DFT results

According to HSE06, Pt₅NiGeSi₂(100) in I-4m2 (film thickness 3.9 Å) has a calculated band gap of 0.00 eV.
According to r²SCAN+rVV10, Zr₃FeAl₃Si₂(10-10) in P-62m (film thickness 22.8 Å) has a surface energy σ of 1.78 J/m².
According to r2SCAN, the (001) surface of lacunar spinel V4GaSe8 in F-43m (10.0 Å film) (remark: doubtful: the cells may differ in a second way, such as a distortion that only some of them made, so their differences needn't come from the stated change) has a film thickness t from the outermost nuclear positions of 8.378 Å.
According to MS-PBEl, Cs_Ba (next to 12 Ag and 6 Au) in Ba₂Au₅Ag₅ in Pmmm (1 of 4 replaced) has a DOS within ~0.4 eV of EF of 0.356 states/eV per atom.
At the HSE06 level, Ta2TiNb3Mo10 in Amm2 shows a calculated band gap of 0.00 eV.
According to HSE06, a neutral O vacancy (next to 1 Ta) in Ba2TaO4 in I4/mmm (35-atom cell, from the pure elements) (remark: doubtful: it includes the strain energy of another functional's geometry) has a formation enthalpy of 6.33 eV.
At the LDA level, Co_Pd in Ba₄PdP₂ in I-42d (1 of 4 replaced) (remark: doubtful) shows a calculated widest band gap in the vicinity of the Fermi level of 0.318 eV.
According to WC, CuIn in P6/mmm has a DOS within ~0.2 eV of EF of 0.336 states/eV per atom.